Compound; Symmetry; System; Method; Result; measured
ClO₇Rb₂; P2₁/m, #11; -; r²SCAN; "theoretical density 2.87 g/cc; energy above the lowest-energy combination of other phases 43 meV atom⁻¹; cohesive energy E_c 2.97 eV per atom"; -
potassium gold arsenide (K₅AuAs₂); P6₃/mmc, #194; -; r2SCAN+rVV10; "theoretical density 3.36 g/cc; energy above the lowest-energy combination of other phases -15 meV atom⁻¹; cohesive energy E_c 2.37 eV per atom"; -
Th2Os; I4/mcm; -; r²SCAN; "theoretical density 13.92 g/cc; cohesive energy E_c 6.92 eV per atom; DOS at the Fermi level 0.95 per eV per atom"; -
KSb5O12; R3m; -; r²SCAN; "theoretical density 5.06 g/cc; cohesive energy E_c 4.18 eV per atom"; -
YbGaAl; P63/mmc; -; r²SCAN; "theoretical density 7.33 g/cc; energy above the lowest-energy combination of other phases 39 meV atom⁻¹; cohesive energy E_c 3.36 eV per atom; DOS at the Fermi level 0.66 per eV per atom"; -
calcium samarium technetium oxide (Ca₃Sm₂Tc₃O₁₂); P1̄, #2; -; HSE; "theoretical density 6.09 g/cc; energy above the lowest-energy combination of other phases 53 meV atom⁻¹"; -
BeCO3; I-4; -; r²SCAN; "theoretical density 1.98 g/cc; energy above the lowest-energy combination of other phases 37 meV atom⁻¹; cohesive energy E_c 6.01 eV per atom"; -
yttrium gold germanide (Y₃Au₄Ge₄); Immm, #71; -; r²SCAN; "theoretical density 9.81 g/cc; energy above the lowest-energy combination of other phases 48 meV atom⁻¹; cohesive energy E_c 4.50 eV per atom; DOS at the Fermi level 0.32 per eV per atom"; -
Na₂O₈S₂; P1̄, #2; -; r²SCAN; "theoretical density 2.58 g/cc; energy above the lowest-energy combination of other phases 74 meV atom⁻¹; cohesive energy E_c 4.10 eV per atom"; density 2.4 g/cm³ (298 K)
Bi₆Br₃LaSe₉; P6̄, #174; NSP calculation; r2SCAN+rVV10; "theoretical density 7.18 g/cc; cohesive energy E_c 3.29 eV per atom"; -
LuB3O6; P63/mmc; -; GGA-PBE; "theoretical density 3.26 g/cc; cohesive energy E_c 6.85 eV per atom"; -
gadolinium carbide (GdC₆); R3̄m, #166; -; r²SCAN; "theoretical density 5.19 g/cc; cohesive energy E_c 7.15 eV per atom; DOS at the Fermi level 0.19 per eV per atom"; -